Computed values

[SeO2(OH)2] in water, singlet with a tetrahedral ligand arrangement / B3LYP-D4/C-PCM with 12 explicit outer waters (remark: a structure keeps a stray imaginary mode; a species often fell apart among outer waters) / mean bond length from Se to oxo: 1.625 Å / mean bond length from Se to hydroxide: 1.711 Å / number of hydrogen bonds donated to the outer waters: 2 / number of hydrogen bonds accepted from the outer waters: 3